## InGaZnO4 quenched into the amorphous state at 3 K ps⁻¹, Zn atom (bonded to 5 O; 3.76 Å from the defect) at an O vacancy holding one H (charge -1; as H on metal; the missing O was bonded to 2 Ga and 2 Zn; nearest metals Zn at 1.3 Å, Zn at 1.6 Å, Ga at 2.3 Å, In at 2.8 Å and Ga at 3.2 Å)
r2SCAN meta-GGA results
remark: not checked against measurements; a learned potential made the glass; it may ionize in a larger cell; metals trap two of the electrons, and in HSE06 such forms are almost never as stable as charge +1; without the cell's charged background, about 0.2 eV higher per unit of positive charge; with the core hole its sign may differ
initial-state Zn 1s binding-energy shift (relative to its element's mean in the defect-free film): 0.14 eV
initial-state Zn 1s binding-energy shift (relative to the same atom without the defect): -0.04 eV